Computed values

PtSi (space group Pnma), unsupported Ø 0.64 nm nanowire with [100] axial orientation, made, wire stoichiometry Pt6Si6, 12 atoms in the 1D unit cell by DFT-r2SCAN (remark: not checked against measurements; partly reconstructed from the ideal cut) => energy ΔE above the bulk crystalline phase (T = 0 K) 0.908 eV per atom, effective surface energy γ_eff at 0 K (excess energy per nominal area) 1.54 J/m^2